First-principles data

r²SCAN predicts that intermetallic Y<sub>4</sub>Mg<sub>3</sub>Mn<sub>2</sub> (space group P2/m) has a bulk resistivity times mean free path along the axis where the product is largest of 53.5 ×10⁻¹⁶ Ω m².
r²SCAN predicts that intermetallic ZrRh<sub>2</sub>Zn (space group P4/mmm) has an interband part of Im ε(ω) at a photon energy of 3 eV of 22 and an interband part of Im ε(ω) at a photon energy of 5 eV of 10.